Calculated properties

| formula | symmetry | case | functional | result |
|---|---|---|---|---|
| Ge$_{3}$Si$_{3}$N$_{8}$ | R3 | Al$_\text{Si}$, 1 in every 6 substituted | DFT (PBEsol) | computed widest gap in the density of states around E$_{F}$ 2.832 eV; computed HOMO-LUMO energy gap ΔE$_{HL}$ 0.000 eV |
| silver antimony ditelluride | R-3m | neutral Te$_\text{Ag}$, periodic cell with 28 atoms | DFT (PBEsol) | average displacement of first-nearest-neighbor atoms away from the defect site 0.160 Å; maximum host-atom displacement 0.193 Å |